{"compound": "indium zinc oxide (amorphous, 1 In per 5 Zn)", "system": "H on metal at interstitial H (charge -1)", "method": "HSE06 on r2SCAN geometries", "remark": "such values missed their lab check, which had only other elements; a learned potential made the glass; some sites aren't minima in HSE06; some sites include a lasting rearrangement of the glass; most sites probably have a lower form", "unsigned quadrupolar coupling C_Q of the ²H nucleus, average of 24 sites [MHz]": 0.060, "lowest absolute value of C_Q(²H) across 24 sites [MHz]": 0.046, "²H quadrupole coupling e²qQ/h (C_Q), largest magnitude among 24 sites [MHz]": 0.081, "standard deviation (1σ) of the magnitude of the ²H quadrupolar coupling constant C_Q over 24 sites [MHz]": 0.010, "mean ²H abs(C_Q), 4 sites bonded to 1 In and 1 Zn [MHz]": 0.060, "size of the quadrupole coupling C_Q of ²H, mean over the 12 sites where it's bonded to 2 Zn [MHz]": 0.060}